1. RbSr$_2$Ca$_3$ (space group P4/mmm, tetragonal): PBEsol+D3(BJ) E$_{form}$ 0.08 eV per atom
2. Y$_2$Ir$_2$Cu (space group Immm, orthorhombic): HSE calculated VBM–CBM gap 0.00 eV
3. V$_6$RuMo (space group P4/mmm, tetragonal): r²SCAN 300 K lattice-scattering resistivity in the basal plane 12.43 micro-ohm cm, phonon contribution to the c-axis resistivity at 300 K 11.96 micro-ohm cm, e-ph coupling constant 0.501, electronic mean free path ℓ at 300 K 5.842 nm
4. Cr$_2$MoRu (space group R$\bar{3}$m, rhombohedral), fixed Cr$_2$MoFe cell: GGA-PBEsol calculated VBM–CBM gap 0.00 eV
5. ordered In$_{0.2}$Ga$_{0.8}$As (space group R3m, rhombohedral): r²SCAN length of lattice vector a 4.068 Å, unit-cell parameter c 49.98 Å, ρ 5.344 g/cm^3, average nearest-neighbor distance 2.466 Å
6. Pd$_2$InTi (space group P4/mmm, tetragonal): WC+SOC electronic DOS in a window of about ±0.2 eV centered on the Fermi energy 0.610 states/eV per atom, average v$_F$ 3.319 10⁵ m/s
7. Ta$_2$TiMo$_3$ (space group P4/mmm, tetragonal): DFT-LDA electronic DOS in a window of about ±0.2 eV centered on the Fermi energy 1.123 states/eV per atom
8. GaGe3C3N (space group Pm), on the lattice of GaSi3C3N: r²SCAN (remark: without LO-TO splitting) highest optical phonon frequency at Γ 903 cm^-1
9. Sc$_3$O (space group P6$_3$/mcm, hexagonal): MS-B86bl (remark: doubtful: it includes the strain energy of another functional's geometry) E$_{form}$ -1.41 eV per atom
10. ZrWSn$_2$S$_8$ (space group C2/m, monoclinic): GGA-PBEsol lowest optical phonon frequency at Γ (imaginary shown as negative) -47.72 cm^-1
11. Pb2SeTe (space group R-3m), +1.5% biaxial strain in the (0001) plane: HSE average volume per atom 32.3 Å³/atom
12. BaLaNO (space group R3m): r²SCAN conduction-band effective mass 0.67 m0
13. monoclinic fergusonite LuNbO$_4$: RS-DDH calculated VBM–CBM gap 5.71 eV
14. Ba$_2$La$_4$SO$_7$ (space group R3m, rhombohedral), biaxially strained by +3% in the (0001) plane: DD-RSH-CAM calculated VBM–CBM gap 5.64 eV
15. MoFe2GaN (space group P4/mmm): GGA-PBEsol C13 101.3 GPa, C33 541.6 GPa, C44 95.34 GPa, largest atomic spin magnetic moment 1.789 μ_B, VRH Poisson's ratio 0.274, polycrystalline longitudinal sound velocity 6.768 km s⁻¹
16. D03 Mn$_3$Ga (space group Fm$\bar{3}$m, cubic): DFT-LDA (remark: not the ground state; doubtful) average volume per atom 11.0 Å³/atom